Calculated properties

- amorphous HfO2 with 6.7 OH/nm², reaction [C2H5S2]* + HfCl4 → Cl* + [C2H5S2]HfCl3 at a full inhibitor layer of 1,2-ethanedithiol (bound by ethanedithiol + OH* → C2H5S2* + H2O; 3.3 per nm²), supercell area 1.19 nm², p_gas = 10 Pa: transition-state theory on HSE06-D3(BJ)//r2SCAN+rVV10 (remark: not checked against measurements; an unconfirmed saddle; one patch of a glass that a learned potential made; the separated products may be too high; with estimated vibrations) log10 of the net rate per site in s⁻¹ at 150 °C, for this reaction in the absence of competing ones 3.2, log10 of the net rate per site in s⁻¹ at 250 °C, for this reaction in the absence of competing ones 4.0, log10 of the net rate per site in s⁻¹ at 350 °C, for this reaction in the absence of competing ones 3.9
- amorphous SiO2 with 4.1 OH/nm², reaction O-H* + Ru(EtCp)2 → O-Ru(EtCp)* + EtCpH (Ru(EtCp)2 = bis(ethylcyclopentadienyl)ruthenium) at a full inhibitor layer of (dimethylamino)dimethyl(octyl)silane (bound by SiMe2(nOct)(NMe2) + H* → SiC10H23* + C2H7N; 2.8 per nm²), less one molecule per cell,, supercell area 1.45 nm², p_gas = 10 Pa: transition-state theory on ωB97M-V//r2SCAN+rVV10 (remark: not checked against measurements; an unconfirmed saddle; one patch of a glass that a learned potential made; the reference layer relaxed to a lower form; the slab has a lower form; with estimated vibrations) Arrhenius activation energy at 250 °C, relative to the adsorbed state 2.28 eV, base-10 logarithm of the unimolecular rate constant from the adsorbed state in s⁻¹ at 250 °C -10.9, log10 of the reverse rate constant in s⁻¹ at 250 °C 9.4, decadic logarithm of the reaction probability per incident molecule at 250 °C -20.7
- bare Ru(10-10), MoCl5 adsorbed on a full inhibitor layer of aniline (bound by aniline → C6H6N* + ½ H2; 3.3 per nm²), 0.92 nm² cell: transition-state theory on r2SCAN+rVV10 (remark: not checked against measurements; each molecule is taken to wait as the bound ion; r2SCAN+rVV10's magnetism here may be an artefact; the adsorbed precursor is ionized, so this holds only at about one per cell; with estimated vibrations) Arrhenius activation energy of molecular desorption at 400 °C 1.95 eV, log10 of the prefactor of molecular desorption in s⁻¹ at 400 °C 16.8, lg(k_des/s⁻¹), molecular desorption, T = 250 °C -2.0, lg(k_des/s⁻¹), molecular desorption, T = 400 °C 2.2, lg(k_des/s⁻¹), molecular desorption, T = 550 °C 4.9
- amorphous MoO3 with 4.1 OH/nm² (model of the native oxide on Mo), reaction O-H* + Ru(EtCp)2 → O-Ru(EtCp)* + EtCpH (Ru(EtCp)2 = bis(ethylcyclopentadienyl)ruthenium) at a full inhibitor layer of butylphosphonic acid (bound by BuPO3H2 + OH* → PC4H10O3* + H2O; 3.4 per nm²), less one molecule per cell,, in-plane cell area 1.46 nm²: HSE06-D3(BJ)//r2SCAN+rVV10 (remark: not checked against measurements; its electronic state is in doubt; one patch of a glass that a learned potential made; the reference layer relaxed to a lower form) reaction energy including product desorption, relative to the separated reactants 1.20 eV
- θ-TaN(0001), with a full layer of NH in the places of the next N, reaction N-H* + MoO2Cl2 → N-MoO2Cl* + HCl, 0.89 nm² cell: rev-vdW-DF2//r2SCAN+rVV10 (remark: not checked against measurements; a structure isn't fully relaxed; its electronic state is in doubt) reaction energy with the products still adsorbed, referenced to the separated reactants -1.12 eV, reaction energy including product desorption, relative to the separated reactants -0.83 eV, by-product desorption energy 0.29 eV
- bare Cu(111), reaction Ru(EtCp)(dmpd) → C14H19Ru* + H* (by C-H scission; Ru(EtCp)(dmpd) = (2,4-dimethylpentadienyl)(ethylcyclopentadienyl)ruthenium) at a full inhibitor layer of 3-hexyne (bound by hexyne → C6H9* + ½ H2; 2.7 per nm²), less one molecule per cell,, 1.48 nm² cell: optB88-vdW//r2SCAN+rVV10 (remark: not checked against measurements; the inhibitors move aside, over an unknown barrier) reaction energy with the products still adsorbed, referenced to the separated reactants -0.03 eV
- m-ZrO2(-111) hydroxylated with 4.5 bridging OH nm⁻², HfCl4 adsorbed on a full inhibitor layer of acetylacetone (enol) (bound by Hacac + OH* → C5H7O2* + H2O; 3.0 per nm²), less one molecule per cell,, in-plane cell area 1.33 nm²: transition-state theory on ωB97M-V//r2SCAN+rVV10 (remark: not checked against measurements; the reference layer relaxed to a lower form; with estimated vibrations) lg(k_des/s⁻¹), molecular desorption, T = 150 °C -7.8, lg(k_des/s⁻¹), molecular desorption, T = 250 °C -2.7, lg(k_des/s⁻¹), molecular desorption, T = 350 °C 0.8
- bare TiN(100) slab, reaction [C6H6N]* + Mo(MeCp)(CO)2(NO) → [C6H6N]Mo(MeCp)(CO)(NO)* + CO (Mo(MeCp)(CO)2(NO) = dicarbonyl(methylcyclopentadienyl)(nitrosyl)molybdenum) at a full inhibitor layer of aniline (bound by aniline → C6H6N* + ½ H2; 4.5 per nm²), supercell area 1.78 nm², p_gas = 10 Pa: transition-state theory on rev-vdW-DF2//r2SCAN+rVV10 (remark: not checked against measurements; from a constrained structure, not a true saddle; its electronic state is in doubt; with estimated vibrations) base-10 logarithm of the unimolecular rate constant from the adsorbed state in s⁻¹ at 250 °C -32.3
- amorphous Al2O3 with 7.2 OH/nm², reaction O-[C10H23Si]* + MoO2Cl2 → O-MoOCl2(O[C10H23Si])* at a full inhibitor layer of (dimethylamino)dimethyl(octyl)silane (bound by SiMe2(nOct)(NMe2) + H* → SiC10H23* + C2H7N; 2.7 per nm²), supercell area 1.11 nm², p_gas = 10 Pa: transition-state theory on HSE06-D3(BJ)//r2SCAN+rVV10 (remark: not checked against measurements; an unconfirmed saddle; one patch of a glass that a learned potential made; the slab has a lower form; with estimated vibrations) base-10 logarithm of the unimolecular rate constant from the adsorbed state in s⁻¹ at 400 °C 0.9
- β-Si3N4(0001) with 6.0 Si-H and 6.0 NH per nm², tricarbonyl(2,3-dimethylbutadiene)ruthenium adsorbed, 1.50 nm² cell: r2SCAN+rVV10 change in surface dipole moment per simulation cell upon adsorption (positive when its positive end faces outward) 0.10 e Å, vibrational zero-point term in the adsorption energy 0.02 eV, harmonic-limit adsorption entropy at 250 °C, 1 bar -194 J/(mol K)
- clean W(110), (cyclopentadienyl)trimethoxohafnium adsorbed on a full inhibitor layer of acetic acid (bound by AcOH → C2H3O2* + ½ H2; 7.4 per nm²), less one molecule per cell,, supercell area 1.48 nm², p_gas = 10 Pa: transition-state theory on optB88-vdW//r2SCAN+rVV10 (remark: not checked against measurements; with estimated vibrations) log₁₀ of the equilibrium fractional surface coverage of the undissociated molecule at 250 °C, reactions excluded -9.6
- amorphous Ta2O5 at 4.7 OH·nm⁻² bearing the O-MoO2(acac)* species left when MoO2(acac)2 reacts with O-H* and gives off Hacac, reaction MoO2(acac)* + H2 → MoHO(OH)(acac)*, supercell area 1.27 nm², p_gas = 10 Pa: transition-state theory on r2SCAN+rVV10 (remark: not checked against measurements; one patch of a glass that a learned potential made; the precursor's own reaction is doubtful; the reference surface relaxed to a lower form; the slab has a lower form; with estimated vibrations) log10(A / s⁻¹) for the reaction from the adsorbed state at 250 °C 11.2, base-10 logarithm of the unimolecular rate constant from the adsorbed state in s⁻¹ at 250 °C -4.0
- H-terminated Ge(100)-(2×1), one H per surface dimer atom, reaction aniline → NHPh* + H* (by N-H scission), in-plane cell area 1.28 nm²: optB88-vdW//r2SCAN+rVV10 (remark: not checked against measurements) energy of the adsorbed products relative to the separated reactants, with surface annealing -0.08 eV
- hydroxylated (0001) face of hexagonal wurtzite ZnO with OH in bridging positions at 5.6 groups per nm², tetrakis(dimethylamido)hafnium adsorbed on a full inhibitor layer of aniline (bound by aniline + OH* → C6H6N* + H2O; 4.9 per nm²), in-plane cell area 1.44 nm²: transition-state theory on optB88-vdW//r2SCAN+rVV10 (remark: not checked against measurements; the polar slab has an unscreened field; with estimated vibrations) lg(k_des/s⁻¹), molecular desorption, T = 150 °C 10.0, lg(k_des/s⁻¹), molecular desorption, T = 250 °C 11.8, lg(k_des/s⁻¹), molecular desorption, T = 350 °C 12.9
- Si(100)-(2×1), with one NH2 and one H on each dimer, and every NH2 on the same side of the row, MoCl5 adsorbed on a full inhibitor layer of butanethiol (bound by BuSH + NH2* → C4H9S* + NH3; 3.4 per nm²), 1.18 nm² cell: r2SCAN+rVV10 nearest-neighbor distance from the molecule's Cl to inhibitor S 3.50 Å, z(Mo, precursor) − z(top heavy atom, undisturbed layer) 1.6 Å
- clean Rh(111), reaction [C6H5N]H* + Ru(EtCp)2 → [C6H5N]Ru(EtCp)* + EtCpH (Ru(EtCp)2 = bis(ethylcyclopentadienyl)ruthenium) at a full inhibitor layer of aniline (bound by aniline → C6H6N* + ½ H2; 3.0 per nm²), supercell area 0.99 nm², p_gas = 10 Pa: transition-state theory on r2SCAN+rVV10 (remark: not checked against measurements; crowded by its periodic images; r2SCAN+rVV10's magnetism here may be an artefact; with estimated vibrations) log10 of the net rate per site in s⁻¹ at 150 °C, for this reaction in the absence of competing ones -20.3, log10 of the net rate per site in s⁻¹ at 250 °C, for this reaction in the absence of competing ones -16.0, log10 of the net rate per site in s⁻¹ at 350 °C, for this reaction in the absence of competing ones -13.5
- amorphous WO3 with 4.1 OH per nm² (a model of tungsten's native oxide), reaction O-H* + MoO2Cl2 → O-MoO2Cl* + HCl at a full inhibitor layer of butylphosphonic acid (bound by BuPO3H2 + OH* → PC4H10O3* + H2O; 1.4 per nm²), 1.46 nm² cell, gas at 10 Pa: transition-state theory on HSE06-D3(BJ)//r2SCAN+rVV10 (remark: not checked against measurements; an unconfirmed saddle; one patch of a glass that a learned potential made; with estimated vibrations) log10 of the net rate per site in s⁻¹ at 250 °C, for this reaction in the absence of competing ones 1.8, log10 of the net rate per site in s⁻¹ at 400 °C, for this reaction in the absence of competing ones 1.2, log10 of the net rate per site in s⁻¹ at 550 °C, for this reaction in the absence of competing ones 0.8